DFT results

r2SCAN run on CsKAg2ZrS4 (space group P2), +2.4% biaxial strain in the (010) plane finished: lowest optical phonon at the zone centre (negative if imaginary) = 16.45 cm⁻¹, mean electronic relative permittivity = 4.168, long-wavelength refractive index (mean over directions) = 2.042
LDA run on InBr2Cl (space group P1, No. 1) finished: energy of formation = -1.26 eV/atom
HSEsol run on Sr2Pt2Si5Ge (space group Amm2) finished: volume = 18.3 Å³/atom
PBEsol run on SrAlSnH (space group P3m1, No. 156) finished: lowest optical phonon at the zone centre (negative if imaginary) = 110.8 cm⁻¹